{"compound": "L12 scandium trialuminide", "space_group": "#221", "system": "Co_Al center", "method": "GGA-PBEsol", "remark": "not checked against measurements", "slope of the formation energy with tensile strain under uniaxial stress along [100] (maximum over orientations) [meV/%]": 40}